crystal & symmetry & method & E_f [eV per atom] \\
\hline
ScCuSrTeSe₂ & Cmcm & r2SCAN+rVV10 & -1.54 \\